Calculated properties

Rb2PdAs2 (Cmcm)
functional: derived from perturbation theory for the dielectric response (r2SCAN)
largest principal refractive index: 3.02
mean Born dynamical charge on Pd: -0.20 e

tetragonal palladium monosulfide
functional: derived from perturbation theory for the dielectric response (r2SCAN)
largest principal refractive index: 4.68
mean Born dynamical charge on Pd: -0.43 e

ZrTi2S6 (#148)
functional: derived from perturbation theory for the dielectric response (r2SCAN)
largest principal refractive index: 3.86
largest principal Born effective charge of Zr: 7.47 e

1T-zirconium disulphide
functional: derived from perturbation theory for the dielectric response (r2SCAN)
largest principal refractive index: 3.10
largest principal Born effective charge of Zr: 6.75 e

ordered W0.5Mo0.5O3 (#7)
functional: derived from perturbation theory for the dielectric response (r2SCAN)
largest principal refractive index: 2.56
largest principal Born effective charge of Mo: 9.78 e

NaInTe2 (#166)
functional: derived from perturbation theory for the dielectric response (r2SCAN)
largest principal refractive index: 3.14
mean Born dynamical charge on In: 3.59 e

Ba2ZrTiS6 (#14)
functional: derived from perturbation theory for the dielectric response (r2SCAN)
largest principal refractive index: 3.38
largest principal Born effective charge of Zr: 8.71 e

PdGeS (Pca21)
functional: derived from perturbation theory for the dielectric response (r2SCAN)
largest principal refractive index: 4.76
mean Born dynamical charge on Pd: -1.80 e